ordered MgTe0.8S0.2 [I-4m2], conduction electrons / HSE06 + SOC / Seebeck coefficient at 900 K and a carrier concentration of 1e+18 cm⁻³: -466 μV/K / Seebeck coefficient at 900 K and a carrier concentration of 1e+19 cm⁻³: -272 μV/K / Seebeck coefficient at 900 K and a carrier concentration of 1e+20 cm⁻³: -116 μV/K
CaCuMg30O32 (calcium copper magnesium oxide) [P4/mmm], at 600 K / DFT (r2SCAN) / phonon thermal conductivity in the a direction inside one 100 nm grain: 7.2 W/m·K / intragrain lattice thermal conductivity along b for a grain size of 100 nm: 7.2 W/m·K / intragrain lattice thermal conductivity along c for a grain size of 100 nm: 7.9 W/m·K
CaFeTi(PO4)3 [R3c] / r2SCAN+U / Ca-projected mean phonon frequency: 194 1/cm / Fe-projected mean phonon frequency: 261 1/cm / Ti-projected mean phonon frequency: 328 1/cm / P-projected mean phonon frequency: 646 1/cm / O-projected mean phonon frequency: 502 1/cm
BaSi2O2N2 [Cmc21] / DFT (r2SCAN) (remark: without LO-TO splitting) / highest phonon wavenumber at q = 0 (without LO–TO splitting): 1025 1/cm
Hg1 Mg1 P4 Si2 [I-4] / DFT (r2SCAN) / elastic tensor component C16: -1.8 GPa
As1 F1 O4 Ti1 [C2/c], at 300 K / DFT (r2SCAN) / frequency ω at which the normalized cumulative κ_L of 100 nm grains reaches 50%: 88 1/cm / frequency ω at which the normalized cumulative κ_L of 100 nm grains reaches 90%: 317 1/cm
MnTi(SO4)3 [R3c] / r2SCAN+U / max. phonon frequency: 1331 1/cm / arithmetic mean of the phonon frequencies: 509 1/cm / T_D derived from the average phonon frequency: 976 K / largest gap in the phonon spectrum: 240 1/cm / zero-point energy: 94.6 meV per atom / heat capacity per unit mass at constant volume and 298 K: 0.694 J/g·K
Mn1 S6 Te2 [C2/m] / r2SCAN+rVV10 / Mn-projected mean phonon frequency: 222 1/cm / Te-projected mean phonon frequency: 110 1/cm / S-projected mean phonon frequency: 216 1/cm
Li4PbO4 (lithium orthoplumbate) [Cmcm] / DFT (r2SCAN) / Li-projected mean phonon frequency: 444 1/cm / Pb-projected mean phonon frequency: 120 1/cm / O-projected mean phonon frequency: 391 1/cm
wurtzite-kesterite Ag2ZnSiS4, conduction electrons / HSE06 + SOC / (S²σ/τ)_max at T = 300 K: 2.0 ×10¹⁰ W/(m K² s) / (S²σ/τ)_max at T = 600 K: 5.4 ×10¹⁰ W/(m K² s) / (S²σ/τ)_max at T = 900 K: 9.5 ×10¹⁰ W/(m K² s)
Sm3IrO7 (samarium iridium oxide) [Pm] / DFT (r2SCAN) / heat of formation: -2.87 eV per atom
Ba3FeSbO7 [I4mm] / r2SCAN+U / formation energy relative to the convex hull: 2 meV per atom / crystal density: 6.43 g/cc / E_form (SOC): -2.500 eV per atom
ordered Ga0.875Al0.125Sb [F-43m], holes / r2SCAN + SOC (remark: The undoped crystal's own electrons and holes change the coefficient by 10 μV/K or more up to 10¹⁸ per cm³ at 600 K and up to 10¹⁹ at 900 K, and the second set's often at heavier doping and lower temperature too. Those values, of which some even have their sign reversed, hang on the gap, and on giving electrons and holes the same relaxation time. r2SCAN usually makes a gap too narrow. HSE06 gives these bands a gap of 0.76 eV) / Seebeck coefficient at 600 K and a carrier concentration of 1e+18 cm⁻³: 390 μV/K / Seebeck coefficient at 600 K and a carrier concentration of 1e+19 cm⁻³: 292 μV/K / Seebeck coefficient at 600 K and a carrier concentration of 1e+20 cm⁻³: 129 μV/K
Ag3VTe4 [P-43m] / r2SCAN+rVV10 / calculated minimum direct band gap: 0.91 eV / calculated band gap including spin-orbit coupling: 0.57 eV
Cs2TeI6 [Fm-3m], electrons / r2SCAN + SOC / Seebeck coefficient at 900 K and a carrier concentration of 1e+18 cm⁻³: -597 μV/K / Seebeck coefficient at 900 K and a carrier concentration of 1e+19 cm⁻³: -404 μV/K / Seebeck coefficient at 900 K and a carrier concentration of 1e+20 cm⁻³: -213 μV/K / Seebeck coefficient at 900 K and a carrier concentration of 1e+21 cm⁻³: -51 μV/K
Ge3 Mg2 O8 [C2/m], at 300 K / DFT (r2SCAN) / phonon thermal conductivity in the a direction inside one 100 nm grain: 6.5 W/m·K / intragrain lattice thermal conductivity along b for a grain size of 100 nm: 11 W/m·K / intragrain lattice thermal conductivity along c for a grain size of 100 nm: 13 W/m·K
Ni2GeSi [P21/m], at 300 K / DFT (r2SCAN) / median mean free path (MFP) of heat-conducting phonons: 28 nm / median speed of heat-carrying phonons: 3.2 km s⁻¹ / τ_median of heat-conducting phonons: 7.3 ps
LT-magnesium nickel hydride, conduction electrons / HSE06 + SOC / (S²σ/τ)_max at T = 300 K: 13 ×10¹⁰ W/(m K² s) / (S²σ/τ)_max at T = 600 K: 31 ×10¹⁰ W/(m K² s) / (S²σ/τ)_max at T = 900 K: 60 ×10¹⁰ W/(m K² s)
YAg2 intermetallic [I4/mmm] / DFT (r2SCAN) / max. phonon frequency: 182 1/cm / arithmetic mean of the phonon frequencies: 107 1/cm / T_D derived from the average phonon frequency: 205 K / largest gap in the phonon spectrum: 0 1/cm / zero-point energy: 19.9 meV per atom / heat capacity per unit mass at constant volume and 298 K: 0.240 J/g·K
HoCuPb intermetallic [P63mc] / hybrid DFT (HSE06) / electrical conductivity per relaxation time σ/τ of the undoped material at 300 K: 110 ×10¹⁸ per Ω m s / electrical conductivity per relaxation time σ/τ of the undoped material at 600 K: 110 ×10¹⁸ per Ω m s / electrical conductivity per relaxation time σ/τ of the undoped material at 900 K: 110 ×10¹⁸ per Ω m s
As2 Cs2 Si1 [Ibam] / r2SCAN + SOC / conductivity-to-relaxation-time ratio (undoped, a direction, 900 K): 0.00083 ×10¹⁸ per Ω m s / σ_bb/τ at zero doping and T = 900 K: 0.00075 ×10¹⁸ per Ω m s / undoped electrical conductivity over relaxation time along the c axis at 900 K: 0.0034 ×10¹⁸ per Ω m s
pyrite-type tin dioxide / DFT (r2SCAN) / d_NN(Sn–O): 2.08 Å
Ba2HfTiO6 (barium hafnium titanium oxide) [P4mm] / DFT (r2SCAN) (remark: signs depend on the cell's orientation) / bare electronic contribution to r51: 0.81 pm/V / bare electronic contribution to r33: 0.34 pm/V / bare electronic contribution to r13: 0.76 pm/V
BaZn(BO3)F [P-6] / DFT (r2SCAN) (remark: signs depend on the cell's orientation) / bare electronic contribution to r11: -0.84 pm/V / bare electronic contribution to r22: -0.38 pm/V